LaBi3S6 in P21/m, at 600 K by r2SCAN+rVV10 => frequency below which heat is carried (50%) 32 cm-1, frequency below which heat is carried (90%) 109 cm-1
RbErZnTe3 in Cmcm, at 300 K by r2SCAN+rVV10 => frequency below which heat is carried (50%) 33 cm-1, frequency below which heat is carried (90%) 81 cm-1
LiZnPS4 in I-4, at 600 K by r²SCAN => frequency below which heat is carried (50%) 42 cm-1, frequency below which heat is carried (90%) 73 cm-1
KZnP in P63/mmc, at 300 K by r²SCAN => frequency below which heat is carried (50%) 81 cm-1, frequency below which heat is carried (90%) 153 cm-1
CuRu2(P2O7)2 in P-1, at 300 K by r²SCAN => frequency below which heat is carried (50%) 60 cm-1, frequency below which heat is carried (90%) 199 cm-1
Ba5Ti2N6 in P-1, at 600 K by r²SCAN => frequency below which heat is carried (50%) 39 cm-1, frequency below which heat is carried (90%) 381 cm-1
BaSrAuAs in F-43m, at 300 K by r2SCAN+rVV10 => frequency below which heat is carried (50%) 59 cm-1, frequency below which heat is carried (90%) 111 cm-1
Ca2(BO3)Cl in P21/c, at 600 K by r²SCAN => frequency below which heat is carried (50%) 67 cm-1, frequency below which heat is carried (90%) 187 cm-1
NiAu2F8 in P21/c, at 300 K by r2SCAN+U => frequency below which heat is carried (50%) 34 cm-1, frequency below which heat is carried (90%) 117 cm-1
ordered Mg0.5Zn0.5Se in I-42d, at 300 K by r2SCAN+rVV10 => frequency below which heat is carried (50%) 39 cm-1, frequency below which heat is carried (90%) 89 cm-1
LS2 (Li2Si2O5) in Pbcn, at 600 K by r²SCAN => frequency below which heat is carried (50%) 80 cm-1, frequency below which heat is carried (90%) 334 cm-1
europous chloride (EuCl2) in Pnma, at 300 K by r2SCAN+rVV10 => frequency below which heat is carried (50%) 33 cm-1, frequency below which heat is carried (90%) 122 cm-1